First-principles data

compound & symmetry & case & theory & result \\
\hline
Ga$_{2}$Ge & C2, #5 & - & r2SCAN meta-GGA & mean atomic volume 20.9 Å3/atom \\
CoTe$_{2}$ & R$\bar{3}$m, #166 & - & r2SCAN+rVV10 & magnetization M 0.00 μB per atom \\
TaRh$_{3}$Si & Cmmm, #65 & - & r2SCAN meta-GGA & magnetization M 0.00 μB per atom \\
LaTa$_{2}$NbN$_{6}$ & C2/m, #12 & treated as non-magnetic & r2SCAN meta-GGA & crystallographic density D$_{x}$ 8.43 g/cm3; atomization energy per atom 6.82 eV atom⁻¹ \\
MnFeGe2 & Pmm2 & - & r2SCAN meta-GGA & enthalpy of formation -0.06 eV atom⁻¹ \\
(001) K$_{2}$SrRu$_{2}$O$_{7}$ surface & I4/mmm, #139 & - & r2SCAN meta-GGA & E$_{surf}$ 0.20 J/m2 \\
PON & P1 & - & r2SCAN meta-GGA & ε$_{∞}$ (r2SCAN) 2.87 \\
Zr2SiN4 & P-6m2 & - & r2SCAN meta-GGA & magnetization M 0.00 μB per atom \\
MgBe$_{4}$CN$_{2}$ & R$\bar{3}$m, #166 & - & r2SCAN meta-GGA & bulk elastic modulus 198 GPa \\
Cu$_{3}$O$_{2}$F$_{2}$ & P2$_{1}$/c, #14 & - & r2SCAN+U+rVV10 & enthalpy of formation -1.19 eV atom⁻¹ \\
AuCrF$_{3}$ & Cm, #8 & - & r2SCAN+U & magnetization M 0.00 μB per atom \\
CaSi$_{2}$P$_{2}$O$_{2}$ & Fdd2, #43 & - & r2SCAN meta-GGA & enthalpy of formation -1.76 eV atom⁻¹ \\
La$_{2}$MgNiO$_{5}$ & P2$_{1}$/m, #11 & - & r2SCAN+U & enthalpy of formation -2.99 eV atom⁻¹ \\
CrTiMoO$_{6}$ & P4$_{2}$nm, #102 & - & r2SCAN+U & bulk elastic modulus 237 GPa \\
Sr2TiSiO6 & P4/mmm & - & r2SCAN meta-GGA & magnetization M 0.00 μB per atom \\
Sb$_{3}$Te$_{7}$ & I4/mmm, #139 & - & r2SCAN+rVV10 & crystallographic density D$_{x}$ 6.24 g/cm3; energy relative to competing phases 187 meV/atom; atomization energy per atom 2.50 eV atom⁻¹; N(E$_{F}$) 0.52 per eV per atom \\